Calculated properties

MoMnSe4 (P-6m2, No. 187) was studied in r2SCAN+rVV10, where its shear modulus of elasticity equals 25.9 GPa, its Young modulus equals 64.4 GPa, its Poisson's ratio (μ) equals 0.24, its mass density equals 6.24 g/cm^3, its bulk modulus equals 34.2 GPa and its universal anisotropy equals 3.7.
Within DFT-r2SCAN, Al2Ir3La (P6/mmm, No. 191) is found to have a shear modulus of elasticity of 90.3 GPa, a Young modulus of 232 GPa, a Poisson's ratio (μ) of 0.28, a mass density of 12.1 g/cm^3, a bulk modulus of 178 GPa and a universal anisotropy of 0.11.
CuPt2Ni (P4/mmm, No. 123) was studied in DFT-r2SCAN, where its shear modulus of elasticity equals 79.9 GPa, its Young modulus equals 214 GPa, its Poisson's ratio (μ) equals 0.34, its mass density equals 16 g/cm^3, its bulk modulus equals 223 GPa and its universal anisotropy equals 0.90.
AlInAg2Pd2Ti2 (P-4m2, No. 115) was studied in DFT-r2SCAN, where its shear modulus of elasticity equals 37.7 GPa, its Young modulus equals 103 GPa, its Poisson's ratio (μ) equals 0.37, its mass density equals 8.44 g/cm^3, its bulk modulus equals 135 GPa and its universal anisotropy equals 5.3.
Within DFT-r2SCAN, Zn13Ni (C2/m, No. 12) is found to have a shear modulus of elasticity of 41.9 GPa, a Young modulus of 110 GPa, a Poisson's ratio (μ) of 0.32, a mass density of 7.78 g/cm^3, a bulk modulus of 101 GPa and a universal anisotropy of 0.57.
ordered Rh2As0.5P0.5 (P4/mmm, No. 123) was studied in DFT-r2SCAN, where its shear modulus of elasticity equals 82.5 GPa, its Young modulus equals 221 GPa, its Poisson's ratio (μ) equals 0.34, its mass density equals 9.78 g/cm^3, its bulk modulus equals 226 GPa and its universal anisotropy equals 1.6.
Within DFT-r2SCAN, Zn3Pt4V (P4/mmm, No. 123) is found to have a shear modulus of elasticity of 82.5 GPa, a Young modulus of 218 GPa, a Poisson's ratio (μ) of 0.32, a mass density of 15 g/cm^3, a bulk modulus of 200 GPa and a universal anisotropy of 0.55.
CuIrMg4 (I422, No. 97) was studied in DFT-r2SCAN, where its shear modulus of elasticity equals 39.8 GPa, its Young modulus equals 101 GPa, its Poisson's ratio (μ) equals 0.27, its mass density equals 5.44 g/cm^3, its bulk modulus equals 73.1 GPa and its universal anisotropy equals 0.73.